{"formula": "Ga dangling bond with three As back-bonds plus an added Cl atom near the interface between HfO₂ and GaAs(110)", "case": "in GaAs, 0.9 Å from interface 2 (lower (110) face of GaAs, against HfO₂)", "xc": "HISS", "remark": "one site in one model; the site was built around H, so may be tight; a lower structure may be missing; the passivant also bonds to other atoms; not checked against measurements", "binding energy (positive if bound) relative to a free Cl atom (charge 0 before and after) [eV]": 3.74, "binding energy (positive if bound) relative to a free Cl atom (Fermi level at the VBM of GaAs) [eV]": 2.42, "binding energy (positive if bound) relative to a free Cl atom (Fermi level at mid-gap of GaAs) [eV]": 3.23, "binding energy (positive if bound) relative to a free Cl atom (Fermi level at the CBM of GaAs) [eV]": 3.53}
{"formula": "near-interface Si dangling bond (three O neighbours) with an extra Cl, SiO₂ on Si(001) model 2", "case": "2.6 Å from interface 1 on the amorphous SiO₂ side", "xc": "HSE06", "remark": "one site in one model; the site was built around H, so may be tight; a lower structure may be missing; not checked against measurements", "binding energy (positive if bound) relative to a free Cl atom (charge 0 before and after) [eV]": 4.49, "binding energy (positive if bound) relative to a free Cl atom (Fermi level at mid-gap of Si) [eV]": 4.49, "binding energy (positive if bound) relative to a free Cl atom (Fermi level at the CBM of Si) [eV]": 4.49}
{"formula": "Cl-decorated O vacancy near the interface of amorphous La₂O₃ on amorphous SiO₂", "case": "0.5 Å from interface 1 on the amorphous La₂O₃ side", "xc": "r²SCAN", "remark": "one site in one model; includes a wider rearrangement of the stack; its depth differs with its charge; not checked against measurements", "binding energy (positive if bound) relative to a free Cl atom (charge 0 before and after) [eV]": 3.01, "binding energy (positive if bound) relative to a free Cl atom (Fermi level at the CBM of amorphous La2O3) [eV]": 4.51}
{"formula": "As vacancy with added Cl near the Al₂O₃/As-terminated In₀.₅Ga₀.₅As(001) interface", "case": "1.1 Å beneath the top (001) surface of In₀.₅Ga₀.₅As, As-terminated, in contact with Al₂O₃, interface 1", "xc": "r²SCAN", "remark": "one site in one model; includes a wider rearrangement of the stack; its depth differs with its charge; not checked against measurements", "binding energy (positive if bound) relative to a free Cl atom (charge 0 before and after) [eV]": 3.98}